Calculated properties

Calculations on Hf(NEtMe)4 adsorbed on bare W(110) (molecular adsorption, coverage 0.67 nm⁻²) with vdW-DF2 yield a shortest bond from adsorbate Hf to surface W of 3.30 Å.